DFT results

Ba3(AsO4)2 [R-3m], (0001) surface, ending in Ba over 3 O; DFT-r2SCAN; surface energy: 0.51 J/m²
(001) triclinic Dy2Co(SO4)2(TeO3)2 surface [No. 2], top layer Dy, then O; r2SCAN+U; surface energy: 0.83 J/m²